- Cd2ZnSeTe2 (space group I-4m2): HSE06 theoretical E_g^dir 1.472 eV
- Sc2InAl2N5 (space group Imm2), (010) surface, 8.8 Å film: HSE06 theoretical E_g^dir 2.731 eV
- monoclinic Au₂ORb₄ (space group #12): r2SCAN theoretical E_g^dir 0.927 eV
- orthorhombic CNSTl (space group #57), (010)-oriented surface, thickness t = 10.0 Å: PBEsol theoretical E_g^dir 2.130 eV
- tetragonal Ba₂F₆Mg (space group #139), (100)-oriented surface, thickness t = 6.0 Å: HSE06 theoretical E_g^dir 7.944 eV
- monoclinic AlGa₂P₂Sb (space group #8), (010)-oriented surface, thickness t = 6.0 Å: GW (G0W0 from r²SCAN) theoretical E_g^dir 1.745 eV
- SnTeS4 (space group Pmn21): LDA theoretical E_g^dir 1.013 eV
- tetragonal C₂Mg (space group #136), (110)-oriented surface, thickness t = 11.1 Å: HISS theoretical E_g^dir 4.424 eV